Crystal & Space group & System & Functional & Remark & Result \\
\hline
hexagonal lanthanum sesquioxide & P-3m1, No. 164 & N$_{\mathrm{O}}$-N$_{\mathrm{O}}$ complex, charge -1, spin 1/2, on the O site with 6 La at a mean 2.73 Å and the O site with 4 La at a mean 2.39 Å, about Cs symmetry, nucleus: La with 6 O at 2.37 to 2.76 Å and 1 N at 2.75 Å, 2.75 Å from the atom with the most spin & PBEsol on HSE06 geometries & this charge is never the stable one & net unpaired spin inside the atomic Voronoi polyhedron -0.002 electrons \\
polar orthorhombic hafnium(IV) oxide & Pca2$_{1}$, No. 29 & Si$_{\mathrm{Hf}}$-Y$_{\mathrm{Hf}}$ complex, charge 0, spin 1/2, about C1 symmetry, nucleus: Si with 4 O at 1.67 to 1.71 Å, part of the defect, 2.77 Å from the atom with the most spin & HSE & a lower, rearranged state exists; the electron may be partly the host's own & net unpaired spin inside the atomic Voronoi polyhedron -0.002 electrons; local p-channel spin population (PAW-sphere projection) -0.001 electrons; d-orbital spin population in the atom's PAW sphere -0.001 electrons \\
β-Si3N4 & P63/m & B on Si's site next to Si on N's site, charge +1, spin 1/2, on the N site with 3 Si at a mean 1.73 Å, about C1 symmetry, nucleus: Si with 4 N at 1.72 to 1.75 Å, 4.04 Å from the atom with the most spin & HSE & - & net unpaired spin inside the atomic Voronoi polyhedron 0.011 electrons; site-projected net spin of s character (PAW sphere) 0.002 electrons; local p-channel spin population (PAW-sphere projection) 0.004 electrons; d-orbital spin population in the atom's PAW sphere 0.004 electrons \\
diamond cubic Si & Fd-3m & Au on Si's site next to interstitial Mn, charge +1, spin 3/2, about C3v symmetry, nucleus: Si with 4 Si at 2.35 to 2.37 Å, 6.08 Å from the atom with the most spin, mean of 6 alike & HSE & may be spin-contaminated; sensitive to the k-mesh & net unpaired spin inside the atomic Voronoi polyhedron -0.027 electrons; site-projected net spin of s character (PAW sphere) -0.002 electrons; local p-channel spin population (PAW-sphere projection) -0.011 electrons; d-orbital spin population in the atom's PAW sphere -0.001 electrons \\
ZB indium monophosphide & - & P$_{\mathrm{In}}$-Si$_{\mathrm{In}}$ complex, charge +2, spin 1/2, about Cs symmetry, nucleus: P with 1 P at 2.25 Å and 3 In at 2.63 to 2.66 Å, 4.29 Å from the atom with the most spin & PBEsol on HSE06 geometries & - & net unpaired spin inside the atomic Voronoi polyhedron 0.078 electrons \\
θ-Al2O3 & C2/m & Ga on Al's site next to a vacancy of O, charge +1, spin 1/2, on the Al site with 4 O at a mean 1.77 Å and the O site with 3 Al at a mean 1.83 Å, about Cs symmetry, nucleus: O with 4 Al at 1.85 to 2.00 Å, 4.05 Å from the atom with the most spin & r²SCAN on HSE06 geometries & this charge is never the stable one & net unpaired spin inside the atomic Voronoi polyhedron 0.018 electrons \\
4H-carborundum & - & point defect Au$_{\mathrm{Si}}$, 4H polytype, charge 0, spin 3/2, on the hexagonal site of Si, about C3v symmetry, nucleus: Au with 4 C at 2.12 to 2.13 Å, part of the defect and with the most spin & HSE & - & net unpaired spin inside the atomic Voronoi polyhedron 0.614 electrons; site-projected net spin of s character (PAW sphere) -0.021 electrons; local p-channel spin population (PAW-sphere projection) 0.250 electrons; d-orbital spin population in the atom's PAW sphere 0.338 electrons \\
sinoite (disilicon dinitride oxide) & - & vanadium at the silicon position, charge 0, spin 1/2, about C1 symmetry, nucleus: Si with 1 O at 1.62 Å and 3 N at 1.71 to 1.73 Å, 2.97 Å from the atom with the most spin & DD-PBE0 on HSE06 geometries & - & net unpaired spin inside the atomic Voronoi polyhedron 0.003 electrons \\
hafnium zirconate & Pc, No. 7 & N$_{\mathrm{O}}$-Sc$_{\mathrm{Hf}}$ complex, polar orthorhombic phase, Hf and Zr in alternate (001) planes, charge +1, spin 1/2, on the O site with 2 Hf and 1 Zr at a mean 2.11 Å, about C1 symmetry, nucleus: Hf with 7 O at 2.08 to 2.29 Å, 3.1 Å from the atom with the most spin & r²SCAN on HSE06 geometries & - & net unpaired spin inside the atomic Voronoi polyhedron 0.009 electrons \\
cubic yttrium sesquioxide & Ia-3, No. 206 & Al$_{\mathrm{Y}}$-Hf$_{\mathrm{Y}}$ complex, charge 0, spin 1/2, on the Y site with 6 O at a mean 2.28 Å and the Y site with 6 O at a mean 2.28 Å, about C1 symmetry, nucleus: Y with 6 O at 2.24 to 2.38 Å, 3.79 Å from the atom with the most spin & r²SCAN on HSE06 geometries & - & net unpaired spin inside the atomic Voronoi polyhedron 0.108 electrons \\
cubic gallium monoarsenide & - & point defect W$_{\mathrm{i}}$, charge +2, spin 1, about C3v symmetry, nucleus: Ga with 4 As at 2.44 to 2.50 Å, 4.69 Å from the atom with the most spin, mean of 3 alike & PBEsol on HSE06 geometries & - & net unpaired spin inside the atomic Voronoi polyhedron 0.002 electrons \\
monoclinic gallium sesquioxide & - & Li$_{\mathrm{Ga}}$-Zr$_{\mathrm{Ga}}$ complex, charge +1, spin 1, on the Ga site with 4 O at a mean 1.84 Å and the Ga site with 6 O at a mean 2.00 Å, about C1 symmetry, nucleus: Ga with 4 O at 1.81 to 1.89 Å, 3.54 Å from the atom with the most spin & PBEsol on HSE06 geometries & - & net unpaired spin inside the atomic Voronoi polyhedron -0.004 electrons \\